{"formula": "BiNY₂ (100) surface", "sg": "No. 129", "case": "4.5 Å thin film", "xc": "HSE06", "ionization energy [eV]": 3.83}
{"formula": "D022 titanium trialuminide", "xc": "r2SCAN-L", "density of states within about 0.4 eV of the Fermi level [states/eV per atom]": 0.449}
{"formula": "CdSe₆Zn₅", "sg": "No. 21", "case": "Ga substitutional on Zn (Ga_Zn) (site 1 of 3), 1 out of 10", "xc": "HSE06", "remark": "doubtful: it includes the strain energy of another functional's geometry", "substitution energy [eV]": 1.61}
{"formula": "YSc2AlN4", "sg": "C2/m", "case": "neutral Sc vacancy, 32-atom cell, from the pure elements", "xc": "SevenNet-l3i5 (machine-learned potential)", "formation energy [eV]": 7.17}
{"formula": "PtSbSe", "sg": "P3m1", "xc": "r2SCAN", "density of states within about 0.2 eV of the Fermi level [states/eV per atom]": 0.412, "mean Fermi velocity [10⁵ m/s]": 7.244}
{"formula": "AlCuMg₂ (0001) surface", "sg": "No. 194", "case": "12.6 Å thin film", "xc": "vdW-DF", "density of states within about 0.2 eV of the Fermi level [states/eV per atom]": 0.336}
{"formula": "Cs₃F₆Ir (010) surface", "sg": "No. 12", "case": "6.4 Å thin film", "xc": "r2SCAN", "surface energy [J/m²]": 0.24}
{"formula": "SnSiGe2", "sg": "Pmc21", "case": "neutral Ge vacancy (site 1 of 2), 32-atom cell", "xc": "HSE06", "remark": "doubtful", "net spin moment of the cell [μB]": 2}
{"formula": "L12 Cu₃Pt", "xc": "r2SCAN", "lattice constant a [Å]": 3.689, "density [g/cm³]": 12.76, "mean distance to the nearest neighbour [Å]": 2.608, "shortest distance between two atoms [Å]": 2.608, "experiment": "a = 3.717 Å (cubic)"}
{"formula": "Ca₃Ir₄Sn₄ (001) surface", "sg": "No. 217", "case": "8.0 Å thin film", "xc": "r2SCAN+SOC", "work function [eV]": 4.37}
{"formula": "CdHgMgTe₃", "sg": "No. 115", "xc": "DD-RSH-CAM", "calculated widest gap near the Fermi level [eV]": 1.372, "calculated gap between filled and empty levels [eV]": 1.372}
{"formula": "GaIn₂N₄Sc (010) surface", "sg": "No. 8", "case": "6.4 Å thin film", "xc": "HISS", "calculated smallest direct gap [eV]": 1.295}